First-principles data

## Si: the Si(001) surface with 1 C, 1 O and 2 H added, structure f406f2
r²SCAN results
energy difference ΔE with respect to the starting configuration: -4.54 eV